First-principles data

1. rhombohedral LiNbO3 in R3c, Sr-on-Li substitution (Sr_Li): r²SCAN number of unpaired electrons in the +1 charge state 0.0, number of unpaired electrons in the 0 charge state 1
2. ZnTe, Ge-on-Zn substitution (Ge_Zn), net spin 0 μB at charge +2 and 1 μB at charge +1: DD-r2SCAN + one-dimensional multiphonon theory with HSE06 coupling (remark: other routes probably dominate; depends on where the coupling is taken; such values missed their lab check badly, and real capture can be far faster) σp (direct multiphonon, 300 K, q = +1) 4.8e-20 cm²
3. yttrium aluminum garnet (Y3Al5O12), Au-on-Al substitution (Au_Al), on the 24d site with 4 O neighbours at a mean 1.77 Å: HSE06 (remark: this charge state isn't settled) nearest-neighbour Au–O distance, charge state +4 1.91 angstrom, distance of the Au atom from the lattice site, charge +4 1.14 angstrom, nearest-neighbour Au–O distance, charge state +1 1.91 angstrom, distance of the Au atom from the lattice site, charge +1 0.72 angstrom, nearest-neighbour Au–O distance, charge state 0 1.90 angstrom, distance of the Au atom from the lattice site, charge 0 0.76 angstrom
4. K adatom on a free-standing 1H-TaS2 monolayer containing a single top-layer S vacancy, where it lands from above: rev-vdW-DF2 closest K–S distance 3.59 angstrom
5. gas-phase oxidative addition WCp2 + SiH2Cl2 → W(SiH2Cl)Cp2Cl: transition-state theory with Eckart tunneling on ωB97M-V//ωB97X-D3(BJ) (remark: this method missed its lab check on rates; needs a change of spin, so may be far slower; overstated, as the saddle lies below the reactants; may be far slower at low pressure; strong spin-orbit coupling is left out) log₁₀ k∞ at 100 °C (triplet PES, k∞ in cm³ molec⁻¹ s⁻¹) -16.5, log₁₀ k∞ at 200 °C (triplet PES, k∞ in cm³ molec⁻¹ s⁻¹) -16.2, log₁₀ k∞ at 300 °C (triplet PES, k∞ in cm³ molec⁻¹ s⁻¹) -15.9, log₁₀ k∞ at 400 °C (triplet PES, k∞ in cm³ molec⁻¹ s⁻¹) -15.7
6. Cl-terminated Si(111) (one Cl per top-layer Si atom), O atom (in C4H10AlO; bonded to C and Al) of reacted AlMe2(OiPr) (split into C4H10AlClO (with Cl from the slab, with no bond to the surface) and CH3 (on Si)), coverage 0.87 per nm²: r2SCAN+rVV10 (remark: other products may be lower) O-C bond distance 1.42 angstrom, O-Al bond distance 1.67 angstrom, height relative to the topmost heavy atom of the surface before adsorption 2.9 angstrom
7. amorphous phase of ZrSiO4, one N2 molecule, at one cell's lowest site, centred 2.71 Å from the nearest atom of the undisturbed glass, closest contact N to Zr 2.51 Å: PBE0-D3(BJ) on r2SCAN+rVV10 geometries (remark: not checked against measurements; a learned potential made the glass; bonds of the glass change) incorporation energy relative to the isolated gas species (negative if bound) -0.08 eV
8. interstitial H in a-InGaZnO4 cooled at a rate of 3 K ps⁻¹: HSE06 (remark: a learned potential made the glass; the activation energy is too high, to judge by measurements) standard deviation across samples of the long-range diffusion barrier starting from the lowest-energy site, charge +1 0.09 eV